DFT results

1. tetragonal AlGaP2 (space group P-4m2, no. 115): GGA-PBEsol transverse sound velocity vt of the polycrystalline aggregate 3.889 km s⁻¹, elastic-constant Debye temperature TD 472.2 K
2. orthorhombic indium(I) bromide (InBr) (space group Cmcm, no. 63): GGA-PBEsol transverse sound velocity vt of the polycrystalline aggregate 1.355 km s⁻¹, elastic-constant Debye temperature TD 144.8 K
3. cubic Mg3CdO4 (space group Pm-3m, no. 221): GGA-PBEsol transverse sound velocity vt of the polycrystalline aggregate 4.298 km s⁻¹, elastic-constant Debye temperature TD 646.8 K
4. Hg4SeS3 (space group P-43m): PET-OMAD-S (machine-learned potential) transverse sound velocity vt of the polycrystalline aggregate 1.336 km s⁻¹, elastic-constant Debye temperature TD 151.3 K